{"compound": "ZrCoGa2", "space_group": "Cmcm", "system": "neutral N interstitial, 32-atom cell", "method": "r2SCAN", "maximum change in position of a host atom [Å]": 0.167}
{"compound": "La2Mn2O3Se2", "space_group": "I4/mmm", "system": "(100) surface, 4.0 Å film", "method": "HSE06", "remark": "not the ground state", "valence band maximum below the vacuum level [eV]": 4.83}
{"compound": "P1 Pd1 Sc1", "space_group": "No. 189", "system": "(10-10) facet, 17.0 Å film", "method": "HSE06", "remark": "doubtful: it includes the strain energy of another functional's geometry", "E_surf [J/m^2]": 1.77}
{"compound": "Pt5PdGe2Si", "space_group": "Amm2", "method": "r2SCAN-L", "remark": "doubtful: it includes the strain energy of another functional's geometry", "E_form [eV per atom]": -0.43}
{"compound": "Ba3 Hf2 P6 Zr1", "space_group": "No. 12", "method": "PBEsol", "longitudinal sound speed in the polycrystalline material [km/s]": 4.742, "aggregate shear-wave velocity V_S [km/s]": 2.716, "Debye temperature Θ_D from the average sound velocity [K]": 313.1}
{"compound": "CsSrSbBr6", "space_group": "P312", "method": "vdW-DF2", "theoretical energy gap [eV]": 3.08}
{"compound": "Mg1 Pd2 Pt5", "space_group": "No. 12", "method": "r2SCAN", "lattice parameter a [Å]": 5.531, "lattice constant b [Å]": 5.531, "lattice parameter c [Å]": 8.366}
{"compound": "Cl4 Cs2 F2 Mn1", "space_group": "No. 139", "method": "PET-OMat-S (machine-learned potential)", "average volume per atom [Å3/atom]": 29.8}
{"compound": "Co1 Fe2 Ni2 Pd1", "system": "slab model of the (100) surface, about 11 Å thick (on the ordered crystal's own axes)", "method": "PBEsol", "total magnetic moment per atom [μ_B/atom]": 1.49}
{"compound": "L12 PdCu3", "space_group": "Pm-3m", "system": "Co substituting for Pd, 1 in 8", "method": "r2SCAN", "energy of substitution [eV]": 0.90}
{"compound": "Al3 Ru1 Sn2 Y3", "space_group": "No. 157", "system": "neutral Sn vacancy (V_Sn), 27-atom cell, from the pure elements", "method": "r2SCAN", "E_form [eV]": 2.51}
{"compound": "Cl6 Hg1 Rb1 Tl1", "space_group": "No. 149", "system": "(11-20) facet, 10.2 Å film", "method": "r2SCAN", "remark": "doubtful: it includes the strain energy of another functional's geometry", "E_surf [J/m^2]": 0.14}
{"compound": "C1 Zn1 Zr2", "space_group": "No. 63", "system": "(001) facet, 9.1 Å film", "method": "PBEsol", "work function φ [eV]": 3.85}
{"compound": "Nb5 O8 Sr1", "space_group": "No. 83", "method": "r2SCAN", "lattice parameter a [Å]": 6.565, "lattice parameter c [Å]": 4.105}
{"compound": "Au2 Ba4 Cu1", "space_group": "No. 12", "method": "PET-OMat-S (machine-learned potential)", "bulk modulus K [GPa]": 19}
{"compound": "La8 Pd1 Sn2", "space_group": "No. 12", "method": "PET-OMat-S (machine-learned potential)", "bulk modulus K [GPa]": 37}
{"compound": "Cl6 Nb1 Rb2", "space_group": "No. 225", "system": "(111) facet, 23.0 Å film", "method": "WC", "remark": "doubtful: it includes the strain energy of another functional's geometry", "E_surf [J/m^2]": 0.08}
{"compound": "Ba1 Mn1 O6 Pt1", "space_group": "No. 149", "method": "HISS", "theoretical width of the largest electronic gap close to E_F [eV]": 1.505, "theoretical HOMO-LUMO gap [eV]": 1.505, "largest atomic spin magnetic moment [Bohr magnetons]": 2.736}
{"compound": "Mn2 S4 Ti1", "space_group": "No. 8", "system": "(010) facet, 6.4 Å film", "method": "PBEsol", "E_surf [J/m^2]": 0.91}
{"compound": "Ba2Rh", "space_group": "P-3m1", "method": "MVS", "near-Fermi-level density of states (DOS, window half-width ≈ 0.4 eV) [states/eV per atom]": 0.673}
{"compound": "Ta1 W1", "space_group": "No. 2", "system": "(001) facet, 9.1 Å film", "method": "PET-OMat-S (machine-learned potential)", "E_surf [J/m^2]": 2.55}
{"compound": "Ca2ZnNAs", "space_group": "P21/m", "system": "(010) surface, 3.8 Å film", "method": "PBEsol", "valence band maximum below the vacuum level [eV]": 2.89}
{"compound": "Ag1 Au2 Zn1", "space_group": "No. 123", "method": "AM05", "near-Fermi-level density of states (DOS, window half-width ≈ 0.4 eV) [states/eV per atom]": 0.255}
{"compound": "Hg1 Li2 Se4 Si1", "space_group": "No. 121", "system": "(100) facet, 11.4 Å film", "method": "HSE12", "theoretical E_g^dir [eV]": 2.457}
{"compound": "C3 Ta2 Ti1", "space_group": "No. 47", "system": "N atom occupying a C lattice site (N_C) (site 2 of 4), 4.17% N", "method": "r2SCAN+SOC", "near-Fermi-level density of states (DOS, window half-width ≈ 0.4 eV) [states/eV per atom]": 0.301}
{"compound": "Bi2 Ir1 Mg6", "space_group": "No. 157", "system": "neutral Bi on the Mg site (Bi_Mg) (9-fold site), 27-atom cell", "method": "PBEsol", "near-Fermi-level density of states (DOS, window half-width ≈ 0.4 eV) [states/eV per atom]": 0.305}
{"compound": "Al1 Zn1", "space_group": "No. 123", "system": "(110) facet, 7.9 Å film", "method": "PBEsol", "remark": "doubtful", "near-Fermi-level density of states (DOS, window half-width ≈ 0.2 eV) [states/eV per atom]": 0.325}
{"compound": "ordered Mg2In2.5Ga0.5", "space_group": "No. 2", "system": "neutral In on the Mg site (In_Mg) (next to 1 Ga, 8 In and 3 Mg), 30-atom cell, from the pure elements", "method": "rev-vdW-DF2", "remark": "doubtful: it includes the strain energy of another functional's geometry", "E_form [eV]": 0.30}
{"compound": "As1 Sc1 Sr1", "space_group": "No. 129", "system": "(101) facet, 11.6 Å film", "method": "r2SCAN+SOC", "remark": "doubtful: it includes the strain energy of another functional's geometry", "E_surf [J/m^2]": 0.74}
{"compound": "Ag1 Cu3", "space_group": "No. 123", "method": "LDA", "remark": "doubtful", "average band velocity magnitude at E_F [10⁵ m/s]": 9.163}
{"compound": "Sn1 Ti2", "system": "slab model of the (10-10) surface, about 8 Å thick, with Pb for the outermost Sn", "method": "r2SCAN", "near-Fermi-level density of states (DOS, window half-width ≈ 0.2 eV) [states/eV per atom]": 1.018}
{"compound": "Al2 O6 Pb1 Zr1", "space_group": "No. 164", "system": "(11-20) facet, 6.9 Å film", "method": "r2SCAN", "valence band maximum below the vacuum level [eV]": 4.65}